At the ωB97X-D3(BJ) level, gaseous Mo(NtBu)Cl⁻ (triplet, anion of: (tert-butylimido)chloromolybdenum) shows a Hirshfeld charge on Mo of -0.06 e, a tert-butylimide ligand charge (Hirshfeld) of -0.49 e, a Hirshfeld charge on Cl of -0.45 e, a Mo Hirshfeld spin population of 2.13, a Hirshfeld spin population summed over the atoms of the tert-butylimido (NtBu) ligand of -0.14 and a Cl Hirshfeld spin population of 0.01.
At the HSE06 ΔSCF on r²SCAN geometries level, an In atom (with a share of the trapped electrons; neighbours O at 2.15, 2.17 and 2.36 Å; nearest metal Ga at 2.69 Å; 3.96 Å from the defect) at interstitial H (charge -1; as a hydroxyl; nearest metals Zn at 2.5 Å, Ga at 2.5 Å, In at 2.7 Å, Ga at 2.8 Å and Ga at 2.8 Å) in amorphous In-Ga-Zn oxide (In:Ga:Zn = 2:2:1) (remark: not checked against measurements; a learned potential made the glass; metals trap two of the electrons, and in HSE06 such forms are almost never as stable as charge +1; without the cell's charged background, about 0.2 eV higher per unit of positive charge) shows an indium 3d core-level binding energy minus its mean value in the film without defects of -0.01 eV.
At the RPBE//rev-vdW-DF2 level, the surface reaction Mo(N(CH3)2)_ads → Mo_ads + N(CH3)2_ads on Mo(110) (remark: this method puts whole depositions too far uphill) shows a reaction energy with each species adsorbed separately of -0.07 eV.
According to r²SCAN+rVV10, HCl adsorbate on a GaN(10-10) slab whose top Ga each carry one F and whose top N each carry one H (molecularly adsorbed at 1.01 per nm²) (remark: not checked against measurements; at best metastable, as a reacted form is lower in r2SCAN+rVV10) has an adsorption energy E_ads (negative = exothermic) of -0.49 eV.
According to r²SCAN+rVV10//rev-vdW-DF2, Si-terminated PtSi(011) slab (axes b < a < c) carrying adsorbed SiI3 (remark: the same calculation in rev-vdW-DF2 missed its lab check; a pose with a barely broken bond is lower; some starts fell apart, so it may be short-lived) has a formation energy referenced to gas-phase HI, SiH4 and H2 of -3.73 eV.
According to CCSD(T)//PBE0-D3(BJ), the gas-phase reaction SiMe3(OtBu) → SiMe3 + OtBu (remark: not checked against measurements) has an enthalpy of bond dissociation at 298 K of 497.5 kJ mol⁻¹.
At the rev-vdW-DF2 level, RuF4 adsorbed on Al-terminated RuAl(100) precovered with 5.6 CH3 per nm² (1.07 nm² cell) (remark: the layer rearranges into a higher form than its reference, and a lower one may exist) shows a d_min(Ru–Al), adsorbate Ru to surface Al of 2.64 Å, a nearest-neighbour distance from adsorbate Ru to surface Ru of 2.99 Å, a d_min(F–Al), adsorbate F to surface Al of 1.78 Å and a max. Ru-F bond length (adsorbate) of 2.09 Å.
According to ωB97M-V//ωB97X-D3(BJ), the gas-phase dissociation iPrCpH⁺ → C5H5⁺ (SMILES [C]1=CC=CC1) + iPr (parent molecule: 1-isopropylcyclopentadiene) (remark: not checked against measurements; a ground state's spin is unsure) has a ΔE_diss(0 K) of 4.93 eV.
According to r²SCAN+rVV10, polar orthorhombic (Pca21) ZrO2 with Ba on 3.12% of the cation sites and compensating vacancies on 1.56% of the O sites ((001) film at -3% biaxial strain, one quasi-random Zr31BaO63 cell, single domain, axis 1 the long one and 3 along the polarization as counted from fluorite) (remark: not checked against measurements) has an elastic stiffness C44 of 90 GPa, an elastic stiffness C55 of 98 GPa and an elastic stiffness C66 of 139 GPa.
At the rev-vdW-DF2 level, CH3NH2 on the Si-terminated (111) surface of CoSi2 shows a ΔE_ZPE upon adsorption of 0.09 eV, an adsorbate net charge from Bader charge analysis of 0.01 e, an adsorption-induced work function shift Δφ for a surface area of 1.12 nm² per adsorbate of -1.13 eV and a highest-frequency harmonic mode of the adsorbate of 3353 cm^-1.
At the LC-ωPBE-D3(BJ)/SMD//B3LYP-D4 level, the aqueous SiCl3-Cl + HF2⁻ reaction (Si-Cl bond broken) (with 3 extra explicit water molecules and 1 M etchant, via an associative route other than the lowest route identified) (remark: this method missed its lab check) shows an overall free-energy barrier ΔG‡ (25 °C, largest climb from the reactants or any earlier minimum) of 56.8 kJ mol⁻¹.
At the transition-state theory on ωB97M(2)//PBE0-D3(BJ) level, the gas-phase reaction Sc(OiPr)3 → Sc(OH)(OiPr)2 + propene (remark: not checked against measurements) shows a log10 k∞ (s⁻¹) at 200 °C of -17.7, a log10 k∞ (s⁻¹) at 300 °C of -12.3 and a log10 k∞ (s⁻¹) at 400 °C of -8.5.
At the rev-vdW-DF2 level, CCHC(CHC)CHC adsorbed on Ni(111) (remark: this method missed its lab check) shows an E_f (vs. CH4(g), H2(g)) of 8.57 eV.
At the HSE level, N on Ge's site next to a vacancy of Ge in diamond-cubic Ge (Fd-3m) (net spin 1 μB at charge -2 and 0 μB at charge -3) (remark: depends on the cell's size; such values missed their lab check) shows an emission FWHM at 0 K for hole capture in charge state -3 of 0.04 eV.
According to r²SCAN molecular dynamics, a primary knock-on nitrogen atom in Si3N4 (β-Si3N4 structure, PKA off the threefold axes with 3 Si neighbors, 182-atom supercell, 0 K, recoil away from one neighbor at ~3° to that bond axis, 54° from the direction to a bonded neighbor, 93° from the c axis, impact parameter 0.2 Å with the N atom 4.2 Å ahead) (remark: not checked against measurements) has a TDE for any surviving defect of 19.7 eV and a threshold displacement energy for Frenkel pair formation (not necessarily involving the struck atom) of 19.7 eV.
At the r²SCAN+rVV10 level, the reaction GeCl2(g) → GeCl2* (addition to dangling bonds; the Ge atom bridges the two sites) at the two atoms of the upper terrace's last dimer (bare Si and bare Si) on adsorbate-free Si(001)-2×1 with SB steps in the rebonded configuration (cell cross-section 4.73 nm² parallel to the surface) (remark: other bonds change too; the steps were kept buckled, though a level form with spins is lower in some methods) shows a distance between Ge and Si at the transition state, the shorter of two bonds the reaction forms of 2.51 Å, a TS bond distance Ge-Si, longer of the two bonds formed in the reaction of 3.13 Å and a lower bound on the imaginary vibrational wavenumber of the transition state of 56 cm^-1.
According to r²SCAN-D4//ωB97X-D3(BJ), the unimolecular gas-phase decomposition of GeF(NH2)2 to GeF(NH2) + NH2 (remark: not checked against measurements) has a ΔE_diss(0 K) of 1.40 eV.
At the dielectric-dependent range-separated hybrid r²SCAN level, W on Se's site in free-standing monolayer 2H-WSe2 shows a favoured charge state q for E_F in the middle of the gap of 0.00 e, a most positive stable charge state of 1 e and a lowest stable charge state of -1 e.
According to rev-vdW-DF2, the reaction Ta(HN(CH3)2)(N(CH3)2)4N* → Ta(N(CH3)2)4N* + HN(CH3)2* on N-terminated ε-TaN(10-11) (remark: this method puts whole depositions too far uphill) has a reaction energy with each species adsorbed separately of -2.79 eV.
According to BEEF-vdW on rescaled rev-vdW-DF2 geometries, F in place of one Ir atom 0.7 Å below the stepped Ir(211) surface (F relaxes off the site) (remark: the same calculation in rev-vdW-DF2 missed its lab check on pure metals; metastable, as the impurity lies lower away from the site) has a substitution energy of F for Ir (F referenced to gas-phase HF minus ½ H2, Ir to solid Ir) of 1.69 eV and an energy of segregation from the corresponding site 4.6 Å deep to this site (negative if favorable) of -2.65 eV.
According to GGA-PBEsol, Pca2₁ HfO2 with 6.25% Ce on the cation sites (epitaxially strained to the (001) plane of the polar phase at +2% biaxial strain, in its own lowest-energy orientation, single Hf30Ce2O64 SQS) (remark: not checked against measurements) has a shortest cell edge in the pseudocubic setting of 4.983 Å, an intermediate pseudocubic lattice constant of 5.146 Å and a largest pseudocubic lattice parameter of 5.352 Å.
According to ωB97M-V//ωB97X-D3(BJ), gaseous Si(OH)(OEt) (name: ethoxo(hydroxo)silicon) has a lowest-energy spin multiplicity of 1.
At the r²SCAN level, a Zn atom (bonded to 4 O at 1.93 to 2.03 Å) in a-In–Ga–Zn–O with cation ratio In:Ga:Zn = 1:3:2 (quenched structure 5, no defects) (remark: such values missed their lab check; a learned potential made the glass) shows a ⁶⁷Zn quadrupolar coupling constant C_Q of 18.3 MHz and a η_Q of 0.86.
According to optB88-vdW//r²SCAN+rVV10, the reaction O-[C3H9Si]* + InMe3 → O-InMe2* + [C3H9Si]Me (InMe3 = trimethylindium) at a full inhibitor layer of (dimethylamino)trimethylsilane (bound by SiMe3(NMe2) + H* → SiC3H9* + C2H7N; 2.8 per nm²), less one molecule per cell, on OH-terminated amorphous SiO2 (4.1 OH nm⁻²) (cell footprint 1.45 nm²) (remark: not checked against measurements; one patch of a glass that a learned potential made; the slab has a lower form) has a saddle-point energy relative to the isolated reactants of 1.45 eV, an E_TS − E_IS, with the adsorbed state as initial state (IS) of 2.21 eV, a reaction energy from the separated reactants to the adsorbed products of -0.52 eV and a reaction energy between isolated reactants and isolated products of 0.25 eV.
At the PBEsol on r²SCAN geometries level, the point defect Li(W) in WN (Pm-3m) (chemical-potential range limited by precipitation of the pure elements or by vacancies forming spontaneously, without other compounds as competing phases) (remark: not checked against measurements) shows a heat of solution of bulk lithium at the W-rich limit of 1.81 eV and a heat of solution of bulk lithium at the N-rich limit of 0.72 eV.
According to PBE0-D3(BJ)//ωB97X-D3(BJ), the gas-phase protolysis TaBr5 + HI → TaBr4I + HBr (remark: the same calculation in ωB97M-V missed its lab check on transition metals' reaction enthalpies) has an enthalpy change of the reaction at 298 K of 8.9 kJ mol⁻¹.
According to rev-vdW-DF2, Ru(acac)2(CO)2 adsorbed on Ru(0001) precovered with 5.0 H per nm² (1.59 nm² cell, acac: acetylacetonate) (remark: the search may have missed a lower arrangement of the layer) has an adsorbate net charge from Bader charge analysis of -0.89 e, a work function change upon adsorption, ΔΦ of -1.21 eV and a highest-frequency harmonic mode of the adsorbate of 3114 cm^-1.
According to ωB97X-D3(BJ), gaseous CCl3Br⁻ (doublet, anion of: bromotrichloromethane) has a center-to-ligand C-Cl separation of 1.745 Å, a C-Br internuclear distance of 2.686 Å, a bromine–carbon–chlorine angle of 107 degrees and an angle Cl-C-Cl of 112 degrees.
According to ωB97M-V/C-PCM//B3LYP-D4, the oxidation in water of the germanium–hydrogen bond of Ge(GeH3)F2-H, a cluster representing germanium, by H2O2 (reactants plus 3 explicit H2O, etchant conc. 1 M, multistep oxidative route) (remark: this method missed its lab check; the change with temperature is unreliable; probably too high, as this functional overestimates saddles with a long O-O bond; ωB97M-V's barriers for Ge and SiGe are far above those from measured etch rates) has a log10 of the Eyring rate constant per bond (s⁻¹) at 80 °C and 1 M etchant of -8.8.
At the B2GP-PLYP-D3(BJ)//ωB97X-D3(BJ) level, the gas-phase dissociative electron attachment e⁻ + GeF2Cl2 → GeFCl2⁻ + F (remark: not checked against measurements) shows a thermochemical reaction threshold ΔE(0 K) of 1.37 eV.
At the scalar-relativistic r²SCAN level, an isolated pair of neutral Na and S atoms (lowest electronic state found) shows a HOMO energy at 0.4 Å of -4.50 eV, a HOMO energy at 0.45 Å of -5.17 eV, a HOMO energy at 0.5 Å of -5.03 eV, a HOMO energy at 0.6 Å of -5.07 eV, a HOMO energy at 0.7 Å of -5.15 eV and a HOMO energy at 0.8 Å of -4.99 eV.
At the optB88-vdW//rev-vdW-DF2 level, SiH3Cl(ads) on hex. MoSi2(10-11) (Si-term.) (remark: the same calculation in rev-vdW-DF2 missed its lab check on binding energies) shows a harmonic-oscillator adsorption free energy at 10 Pa, 200 °C of 0.66 eV, a harmonic-oscillator adsorption free energy at 10 Pa, 300 °C of 0.87 eV and a harmonic-oscillator adsorption free energy at 10 Pa, 400 °C of 1.08 eV.